With HSE06 hybrid DFT, we obtain for a B vacancy defect (Vac_B) in c-boron nitride (charge -2, spin 1/2, about C3v symmetry, nucleus: B with 4 N at 1.48 to 1.61 Å, 4.02 Å from the atom with the most spin, mean of 3 alike) a C_Q(¹¹B) of -1.28 MHz, a η_EFG of 0.23, a net spin within the atom's Voronoi cell of 0.002 electrons and a p-orbital spin population in the atom's PAW sphere of 0.001 electrons.